LaMnFeSi2 (space group I-4m2)
functional: DFT-r2SCAN
largest spin moment within a sphere: 3.31 μB

Ni5Sb (space group Cmme)
functional: DFT-r2SCAN
largest spin moment within a sphere: 0.57 μB